At the BEEF-vdW on rev-vdW-DF2 geometries level, an ordered monolayer of the phosphonic acid C6H7O3P (R-PO(OH)2 → RPO3H* + ½ H2, R = phenyl) on clean Cu(100) (packing density 3.94 molecules/nm², 2 per supercell) (remark: not checked against measurements) shows an energy change per molecule on reaction of the gas with the uncoated surface (negative if energy is released) of -1.54 eV and a work function of the bare surface of 4.75 eV.